Calculated properties

TiZnSn in Amm2, #38 was studied in r2SCAN, where its R at λ = 450 nm equals 48 %, its R at λ = 550 nm equals 52 %, its R at λ = 633 nm equals 50 % and its R at λ = 650 nm equals 51 %.

anti-Th3P4-type Yb₄As₃ was studied in r2SCAN, where its R at λ = 450 nm equals 39 %, its R at λ = 550 nm equals 26 %, its R at λ = 633 nm equals 31 % and its R at λ = 650 nm equals 33 %.

Within r2SCAN, Ag₅Al₂ in Immm, #71 is found to have a R at λ = 450 nm of 76 %, a R at λ = 550 nm of 77 %, a R at λ = 633 nm of 76 % and a R at λ = 650 nm of 76 %.

TiTa₅W₂ in I4/mmm, #139 was studied in r2SCAN, where its R at λ = 450 nm equals 48 %, its R at λ = 550 nm equals 45 %, its R at λ = 633 nm equals 49 % and its R at λ = 650 nm equals 51 %.

Within r2SCAN, Ti10Si3As3 in P-62m is found to have a R at λ = 450 nm of 47 %, a R at λ = 550 nm of 54 %, a R at λ = 633 nm of 50 % and a R at λ = 650 nm of 52 %.

Within r2SCAN, Sr2Mg3Ag2 in C2/m is found to have a R at λ = 450 nm of 68 %, a R at λ = 550 nm of 70 %, a R at λ = 633 nm of 71 % and a R at λ = 650 nm of 71 %.

Sc3RuPt2 in P4/mmm was studied in r2SCAN, where its R at λ = 450 nm equals 39 %, its R at λ = 550 nm equals 43 %, its R at λ = 633 nm equals 61 % and its R at λ = 650 nm equals 63 %.

Within r2SCAN, In₅Al in Cm, #8 is found to have a R at λ = 450 nm of 88 %, a R at λ = 550 nm of 88 %, a R at λ = 633 nm of 87 % and a R at λ = 650 nm of 87 %.